DFT results

- Cd5MgS6 (P3m1, #156), neutral V_Cd defect (site 3 of 5), 48-atom host supercell, chemical potentials taken from the elemental phases: HSE (remark: doubtful: it includes the strain energy of another functional's geometry) energy of formation 5.02 eV
- LaAu2Zn2 (I4/mmm), neutral Au vacancy, 25-atom cell, from the pure elements: GGA-PBEsol energy of formation 1.61 eV